DFT results

With PET-OMat-S (machine-learned potential), we obtain for the (110) facet of CrMnRuSb [F-43m, #216] (6.5 Å thick film) a surface formation energy of 1.24 J m-2.

Calculations on the (010) facet of CV<sub>3</sub> [Pnma, #62] (9.8 Å thick film) with hybrid DFT (HSE06) (remark: doubtful: it includes the strain energy of another functional's geometry) yield a surface formation energy of 3.13 J m-2.

With SevenNet-l3i5 (machine-learned potential), we obtain for the (10-10) facet of Co<sub>2</sub>Sc [P6<sub>3</sub>/mmc, #194] (12.4 Å thick film) a surface formation energy of 1.57 J m-2.

With CHGNet 0.3.0 (machine-learned potential), we obtain for the (010) facet of sigma-Ni<sub>2</sub>O<sub>7</sub>P<sub>2</sub> [P2<sub>1</sub>/c, #14] (9.8 Å thick film) (remark: not the ground state) a surface formation energy of 0.35 J m-2.

With HSEsol, we obtain for the (100) surface of Sr2IrO3 [Immm] (3.6 Å film) (remark: doubtful: it includes the strain energy of another functional's geometry) a surface formation energy of 0.99 J m-2.

Calculations on the (11-20) surface of CsZnInCl6 [P312] (9.7 Å film) with PET-OMat-S (machine-learned potential) yield a surface formation energy of 0.07 J m-2.

Calculations on the (10-10) facet of Cu<sub>2</sub>GaRuSc<sub>4</sub> [R-3m, #166] (3.9 Å thick film) with hybrid DFT (HSE06) (remark: doubtful: it includes the strain energy of another functional's geometry) yield a surface formation energy of 1.59 J m-2.

With LDA+U, we obtain for the (001) facet of Al<sub>2</sub>O<sub>7</sub>V<sub>2</sub> [C2/c, #15] (14.5 Å thick film) (remark: doubtful: it includes the strain energy of another functional's geometry) a surface formation energy of 1.19 J m-2.

With DFT (PBEsol), we obtain for the (001) surface of NiAu [P4/nmm] (6.9 Å film) a surface formation energy of 1.14 J m-2.

With DFT (r2SCAN), we obtain for the (110) facet of Au<sub>4</sub>HfV [P4/mmm, #123] (7.4 Å thick film) (remark: doubtful) a surface formation energy of 1.21 J m-2.

With DFT (r2SCAN), we obtain for the (11-20) facet of CaCu<sub>2</sub>Si [R-3m, #166] (6.1 Å thick film) a surface formation energy of 1.25 J m-2.

Calculations on the (101) facet of BMo<sub>4</sub>Si [P4/mcc, #124] (3.7 Å thick film) with PET-OMAD-S (machine-learned potential) yield a surface formation energy of 2.82 J m-2.